Calculated properties

Calculations on an O atom (neighbours Ga at 1.89 Å (which has 5 O), Zn at 1.95 Å (4 O), In at 2.16 Å (6 O)) in amorphous InGaZnO4 generated with a cooling rate of 3 K/ps (quenched, defect-free, sample ID 8, 1 eV broadening applied, energy calibrant: measured ZnO peak) with LAK with a full core hole on r²SCAN geometries (remark: not checked against measurements; a learned potential made the glass) yield an O K-edge absorption intensity at the top of peak 1 of 3 (as a cross section) of 0.94 Mb, a maximum cross-section σ_max of O K-edge absorption peak 2 of 3 of 0.87 Mb and an O K-edge XAS peak height (absolute cross section, 3rd of 3 peaks) of 0.39 Mb.